With DFT (r2SCAN), we obtain for HfPtSn$_{2}$S$_{8}$ (C2/m, #12) a V/N of 23 A^3/atom.

Calculations on Zr$_{3}$Ti$_{3}$Ge$_{2}$Si (P$\bar{6}$2m, #189) with hybrid DFT (HSE06) yield a V/N of 18 A^3/atom.